First-principles data

Formula & System & Theory & Remark & Result \\
\hline
am-Ga$_2$O$_3$ & Ga atom (bonded to 4 O; 2.25 Å from the defect) at interstitial H (charge -1; as H on metal; nearest metals Ga at 1.5 Å, Ga at 2.3 Å, Ga at 3.0 Å, Ga at 3.4 Å and Ga at 3.5 Å) & HSE06 on r²SCAN geometries & such values missed their lab check; a learned potential made the glass; usually not the lowest form at this charge; includes a lasting rearrangement of the glass & ⁷¹Ga C_Q 17.6 MHz \\
amorphous multicomponent oxide with In, Ga and Zn cations in a mole ratio of 4:2:3 & Ga atom (bonded to 4 O at 1.82 to 1.90 Å), defect-free, melt-quenched sample 4 & HSE06 on r²SCAN geometries & such values missed their lab check; a learned potential made the glass & ⁷¹Ga C_Q 17.8 MHz \\
amorphous GaZnO_x (Ga/Zn = 1/2) & Ga atom (bonded to 4 O; 3.16 Å from the defect) at an O vacancy holding two H (charge 0; as two H on metals; the missing O was bonded to 2 Ga and 1 Zn; nearest metals Ga at 1.8 Å, Zn at 2.0 Å, Zn at 2.5 Å, Zn at 2.6 Å and Zn at 3.5 Å) & HSE06 on r²SCAN geometries & such values missed their lab check; a learned potential made the glass; includes a lasting rearrangement of the glass & ⁷¹Ga C_Q 15.5 MHz \\
amorphous InGaZnO4 (cooled at 270 K/ps) & Ga atom (bonded to 4 O; 3.42 Å from the defect) at an O vacancy holding one H (charge +1; as H on metal; the missing O was bonded to 1 In and 3 Zn; nearest metals Zn at 1.9 Å, Zn at 1.9 Å, Zn at 2.3 Å, In at 2.4 Å and Ga at 3.6 Å) & HSE06 on r²SCAN geometries & such values missed their lab check; a learned potential made the glass; the sign means little, as η is near 1 & ⁷¹Ga C_Q -12.5 MHz \\
amorphous multicomponent oxide with In, Ga and Zn cations in a mole ratio of 3:1:2 & Ga atom (bonded to 4 O; 3.91 Å from the defect) at an O vacancy holding two H (charge 0; as two H on metals; the missing O was bonded to 4 In; nearest metals In at 1.9 Å, In at 2.2 Å, In at 2.4 Å, In at 2.4 Å and Ga at 3.4 Å) & r²SCAN & such values missed their lab check; a learned potential made the glass & ⁷¹Ga C_Q 20.2 MHz; EFG asymmetry parameter η 0.57 \\
amorphous multicomponent oxide with In, Ga and Zn cations in a mole ratio of 1:4:1 & Ga atom (bonded to 4 O at 1.84 to 1.89 Å) (the higher in coupling of 2 such), defect-free, melt-quenched sample 2 & r²SCAN & such values missed their lab check; a learned potential made the glass & ⁷¹Ga C_Q -15.3 MHz; EFG asymmetry parameter η 0.40 \\
amorphous GaZnO_x (Ga/Zn = 2/1) & Ga atom (with a share of the trapped electrons; neighbours O at 1.90, 1.98, 2.01 and 2.11 Å; nearest metal Ga at 2.61 Å; 1.56 Å from the defect) at an O vacancy (charge 0; the missing O was bonded to 3 Ga; nearest metals Ga at 1.4 Å, Ga at 1.6 Å, Ga at 2.3 Å, Ga at 3.4 Å and Zn at 3.4 Å) & HSE06 on r²SCAN geometries & such values missed their lab check; a learned potential made the glass & ⁷¹Ga C_Q -10.8 MHz; EFG asymmetry parameter η 0.50 \\
amorphous multicomponent oxide with In, Ga and Zn cations in a mole ratio of 1:3:2 & Ga atom (bonded to 4 O; 2.63 Å from the defect) at an O vacancy holding one H (charge -1; as H on metal; the missing O was bonded to 1 In and 3 Ga; nearest metals Ga at 1.8 Å, Ga at 2.2 Å, In at 2.2 Å, Ga at 2.4 Å and Ga at 3.0 Å) & LAK on r²SCAN geometries & such values missed their lab check; a learned potential made the glass; metals trap two of the electrons, and in HSE06 such forms are almost never as stable as charge +1; includes a lasting rearrangement of the glass & ⁷¹Ga C_Q 14.4 MHz \\
amorphous multicomponent oxide with In, Ga and Zn cations in a mole ratio of 2:2:1 & Ga atom (bonded to 4 O at 1.81 to 1.90 Å) (the higher in coupling of 2 such), defect-free, melt-quenched sample 3 & r²SCAN with semicore states & such values missed their lab check; a learned potential made the glass & ⁷¹Ga C_Q 20.4 MHz \\
amorphous In-Ga-Zn oxide (In:Ga:Zn = 1:1:2) & Ga atom (bonded to 4 O; 3.05 Å from the defect) at interstitial H (charge -1; as H on metal; nearest metals Zn at 1.7 Å, In at 2.0 Å, Zn at 2.5 Å, Ga at 3.1 Å and Zn at 3.1 Å) & HSE06 on r²SCAN geometries & such values missed their lab check; a learned potential made the glass; usually not the lowest form at this charge; the sign means little, as η is near 1 & ⁷¹Ga C_Q 16.7 MHz \\
amorphous multicomponent oxide with In, Ga and Zn cations in a mole ratio of 2:1:1 & Ga atom (bonded to 4 O at 1.82 to 1.87 Å), defect-free, melt-quenched sample 5 & HSE06 on r²SCAN geometries & such values missed their lab check; a learned potential made the glass & ⁷¹Ga C_Q -6.6 MHz \\
amorphous InGaO_x (In/Ga = 1/5) & Ga atom (bonded to 4 O; 3.60 Å from the defect) at an O vacancy (charge 0; the missing O was bonded to 3 Ga; nearest metals Ga at 1.4 Å, Ga at 1.5 Å, Ga at 2.3 Å, Ga at 2.7 Å and Ga at 3.4 Å) & LAK on r²SCAN geometries & such values missed their lab check; a learned potential made the glass; includes a lasting rearrangement of the glass & ⁷¹Ga C_Q -15.2 MHz \\
amorphous GaZnO_x (Ga/Zn = 5/1) & Ga atom (bonded to 4 O; 2.32 Å from the defect) at an O vacancy holding one H (charge +1; as H on metal; the missing O was bonded to 3 Ga; nearest metals Ga at 2.0 Å, Ga at 2.4 Å, Ga at 2.5 Å, Ga at 3.1 Å and Zn at 3.5 Å) & HSE06 on r²SCAN geometries & such values missed their lab check; a learned potential made the glass & ⁷¹Ga C_Q -31.9 MHz \\
amorphous multicomponent oxide with In, Ga and Zn cations in a mole ratio of 2:1:2 & Ga atom (neighbours O at 1.81, 1.83 and 1.86 Å; H at 1.66 Å; nearest metal Zn at 3.02 Å; 1.63 Å from the defect) at an O vacancy holding one H (charge +1; as H on metal; the missing O was bonded to 1 In, 1 Ga and 1 Zn; nearest metals Ga at 1.6 Å, Zn at 2.0 Å, In at 2.4 Å, Zn at 3.5 Å and Zn at 3.7 Å) & HSE06 on r²SCAN geometries & such values missed their lab check; a learned potential made the glass; the sign means little, as η is near 1 & ⁷¹Ga C_Q -14.1 MHz; EFG asymmetry parameter η 0.93 \\
amorphous multicomponent oxide with In, Ga and Zn cations in a mole ratio of 1:1:4 & Ga atom (with a share of the trapped electrons; neighbours O at 1.88, 1.96 and 2.00 Å; nearest metal In at 2.77 Å; 4.32 Å from the defect) at an O vacancy holding one H (charge -1; as H on metal; the missing O was bonded to 1 In and 2 Zn; nearest metals Zn at 1.9 Å, Zn at 1.9 Å, In at 2.5 Å, Zn at 3.0 Å and Ga at 3.1 Å) & HSE06 on r²SCAN geometries & such values missed their lab check; a learned potential made the glass; metals trap two of the electrons, and in HSE06 such forms are almost never as stable as charge +1; includes a lasting rearrangement of the glass & ⁷¹Ga C_Q -19.3 MHz; EFG asymmetry parameter η 0.65 \\
amorphous GaZnO_x (Ga/Zn = 1/1) & Ga atom (bonded to 4 O; 3.67 Å from the defect) at an O vacancy (charge +2; the missing O was bonded to 1 Ga and 3 Zn; nearest metals Ga at 2.1 Å, Zn at 2.2 Å, Zn at 2.2 Å, Zn at 2.2 Å and Ga at 3.0 Å) & r²SCAN & such values missed their lab check; a learned potential made the glass; includes a lasting rearrangement of the glass & ⁷¹Ga C_Q 21.6 MHz; EFG asymmetry parameter η 0.24 \\
amorphous multicomponent oxide with In, Ga and Zn cations in a mole ratio of 2:3:1 & Ga atom (bonded to 5 O; 2.81 Å from the defect) at interstitial H (charge -1; as a hydroxyl; nearest metals Zn at 2.5 Å, Ga at 2.5 Å, Ga at 2.6 Å, Ga at 2.8 Å and Ga at 3.2 Å) & LAK on r²SCAN geometries & such values missed their lab check; a learned potential made the glass; metals trap two of the electrons, and in HSE06 such forms are almost never as stable as charge +1 & ⁷¹Ga C_Q -12.4 MHz \\
amorphous InGaO_x (In/Ga = 1/2) & Ga atom (bonded to 5 O; to 4 O without the defect; 2.64 Å from the defect) at interstitial H (charge -1; as a hydroxyl; nearest metals Ga at 2.5 Å, In at 2.6 Å, Ga at 2.6 Å, In at 2.8 Å and Ga at 2.9 Å) & HSE06 on r²SCAN geometries & such values missed their lab check; a learned potential made the glass; metals trap two of the electrons, and in HSE06 such forms are almost never as stable as charge +1; includes a lasting rearrangement of the glass; the sign means little, as η is near 1 & ⁷¹Ga C_Q -26.6 MHz \\
amorphous multicomponent oxide with In, Ga and Zn cations in a mole ratio of 3:2:1 & Ga atom (bonded to 6 O at 1.94 to 2.06 Å), defect-free, melt-quenched sample 2 & r²SCAN with semicore states & such values missed their lab check; a learned potential made the glass & ⁷¹Ga C_Q 7.5 MHz \\
amorphous GaZnO_x (Ga/Zn = 1/5) & Ga atom (bonded to 4 O at 1.79 to 1.95 Å), defect-free, melt-quenched sample 2 & r²SCAN & such values missed their lab check; a learned potential made the glass & ⁷¹Ga C_Q 29.7 MHz; EFG asymmetry parameter η 0.71 \\
amorphous multicomponent oxide with In, Ga and Zn cations in a mole ratio of 4:1:1 & Ga atom (bonded to 5 O; 3.75 Å from the defect) at interstitial H (charge -1; as a hydroxyl; nearest metals Zn at 2.3 Å, In at 2.5 Å, In at 2.6 Å, In at 2.6 Å and In at 2.8 Å) & HSE06 on r²SCAN geometries & such values missed their lab check; a learned potential made the glass; it may ionize in a larger cell; metals trap two of the electrons, and in HSE06 such forms are almost never as stable as charge +1 & ⁷¹Ga C_Q -21.3 MHz \\
amorphous multicomponent oxide with In, Ga and Zn cations in a mole ratio of 1:2:1 & Ga atom (bonded to 4 O; 3.54 Å from the defect) at an O vacancy (charge 0; the missing O was bonded to 1 In and 2 Ga; nearest metals In at 1.6 Å, Ga at 1.7 Å, Ga at 2.1 Å, Ga at 3.5 Å and Ga at 3.7 Å) & r²SCAN & such values missed their lab check; a learned potential made the glass & ⁷¹Ga C_Q 15.8 MHz; EFG asymmetry parameter η 0.68 \\
amorphous In-Ga-Zn oxide (In:Ga:Zn = 1:3:6) & Ga atom (neighbours O at 1.82, 1.83 and 1.91 Å; H at 1.60 Å; nearest metal Zn at 2.97 Å; 1.6 Å from the defect) at interstitial H (charge -1; as H on metal; nearest metals Ga at 1.6 Å, Zn at 2.0 Å, Zn at 2.1 Å, Zn at 3.2 Å and Zn at 3.3 Å) & r²SCAN & such values missed their lab check; a learned potential made the glass; usually not the lowest form at this charge & ⁷¹Ga C_Q 16.3 MHz; EFG asymmetry parameter η 0.62 \\